- cubic silicon carbide (space group F-43m, #216), Mo_Si at the C core of the 90° Shockley partial dislocation, Burgers vector 1/6⟨112⟩, line along ⟨110⟩, glide plane (111), core structure: glide set, with the double-period reconstruction, one defect per 12.3 Å of line: DFT-r2SCAN dNN(Mo) at the dislocation core, q = 0 1.82 angstrom, Löwdin charge on Mo at the dislocation core in charge state 0 1.05 e, core-centre distance of the minimum-energy site, charge 0 0.6 angstrom, percentage excess in Voronoi volume, in the pristine core, at its preferred site in charge state 0 5.1 %
- single interstitial Mo atom in a-Y2O3, charge state +5, averaged over the lowest-energy site in each cell: DFT-r2SCAN (remark: this method missed its lab check; a learned potential made the glass) distance between Mo and the closest atom 1.83 angstrom